Wulff shape of monoclinic (P21/c) HfO2, bare, built from the faces (-101), (-111), (001), (010), (011), (100), (101), (110), (111) by r2SCAN+rVV10 (remark: not checked against measurements) → area share of the (011) faces 1 %, area share of the (110) faces 3 %, area share of the (101) faces 0.0 %